Mn3SnAs (space group P-4m2) / r2SCAN meta-GGA / formation energy -0.10 eV/atom
monoclinic OsTlOCl4 (space group C2/m) / r2SCAN meta-GGA (remark: doubtful: it includes the strain energy of another functional's geometry) / formation energy -0.93 eV/atom
tetragonal yttrium manganese silicide (YMn2Si2) (space group I4/mmm) / r2SCAN meta-GGA (remark: doubtful) / formation energy -0.64 eV/atom
Si2Se3 (space group R-3m) / DFT-LDA / formation energy -0.25 eV/atom
Cd3Mg2S4Te (space group R3m) / r2SCAN meta-GGA / formation energy -1.03 eV/atom
monoclinic Lu2BrClI4 (space group Pm) / r²SCAN+D3(BJ) / formation energy -1.96 eV/atom
MgPb2Sn2Te5 (space group Imm2) / r²SCAN+rVV10+SOC / formation energy -0.45 eV/atom
Pb2TiNbO6 (space group P4/mmm) / DFT (PBEsol) / formation energy -2.23 eV/atom